DFT results

| crystal | space group | system | functional | result |
|---|---|---|---|---|
| ordered Hf₀.₅Zr₀.₅O₂ | P-1 | Al replacing Zr (AlZr) | r2SCAN with HSE06 band edges | number of unpaired electrons per defect of charge +1 0.00; number of unpaired electrons per defect of charge 0 1; number of unpaired electrons per defect of charge -1 0.00 |
| pyrite-type ZnSe₂ | - | (110) facet, top layer Se, then Zn (out of Zn₂Se₂) and Se, from the bulk band edges | DFT-r2SCAN | ionization potential 5.37 eV |
| ordered Hf₀.₅Ti₀.₅CuSn₂ | P4mm | (100) facet, top layer HfCuSn₂, then TiCuSn₂ | DFT-r2SCAN | E_vac − EF 4.32 eV |
| ordered Sr₂.₅Ca₀.₅AlO₄F | Fmm2 | Al-site vacancy (VAl) | r2SCAN with HSE06 band edges | number of unpaired electrons per defect of charge -3 0.00 |